Simulation summary

At the GGA-PBEsol level, V_Hf^0 in C3 Hf2 Nb1 (I4/mmm, No. 139) (30-atom supercell, elemental reference states) shows a defect formation energy of 8.03 eV.
According to r²SCAN+D3(BJ), a neutral Cd interstitial in SrCdSbBr (R-3m) (32-atom cell, from the pure elements) has a defect formation energy of 1.66 eV.